Computed values

| Formula | Theory | Remark | Harmonic specific heat at 100 K [J g⁻¹ K⁻¹] | Harmonic specific heat at 150 K [J g⁻¹ K⁻¹] | Harmonic specific heat at 200 K [J g⁻¹ K⁻¹] | Harmonic specific heat at 250 K [J g⁻¹ K⁻¹] | Harmonic specific heat at 300 K [J g⁻¹ K⁻¹] | Harmonic specific heat at 400 K [J g⁻¹ K⁻¹] |
|---|---|---|---|---|---|---|---|---|
| amorphous SiO₂-B₂O₃-ZrO₂ (19 mol% ZrO₂ and 11.7 mol% B₂O₃, balance SiO₂) | r²SCAN+rVV10 | a learned potential made the glass | 0.249 | 0.382 | 0.493 | 0.586 | 0.664 | 0.783 |